DFT results

Formula; System; Functional; Remark; Defect level (0/-1) above EV of 4H-SiC [eV]; 0/-1 transition level below the CBM of 4H-SiC [eV]; Thermodynamic charge-state transition energy (0/-1) measured from the valence band top of amorphous SiO2 [eV]; Trap depth below the conduction band of amorphous SiO2, 0/-1 transition [eV]
interstitial C near the interfaces of SiO2 on 4H-SiC(0001) and (000-1); 0.5 Å into the 4H-SiC from interface 1, the Si face, (0001), of 4H-SiC against SiO2, bonded to 2 C + 1 Si at charge +2, bonded to 1 C + 3 Si at charge -2; HSE06; "one site in one model; a lower state of another sort isn't counted; this method missed its lab check"; 2.38; 0.76; 4.55; 2.92